Simulation summary

Crystal & Symmetry & Theory & Result \\
\hline
tetragonal CeCs2S2Cl2 & I4/mmm, #139 & r2SCAN+SOC & magnitude of the valence-band spin splitting 0.00 meV; spin-splitting parameter α of the valence band 0.00 eV Å; conduction band spin-splitting energy 0.00 meV; spin-splitting parameter α of the conduction band 0.00 eV Å \\
Ti3Ru2Sn3 & P-62m & r²SCAN & atomic volume 17.7 A^3/atom \\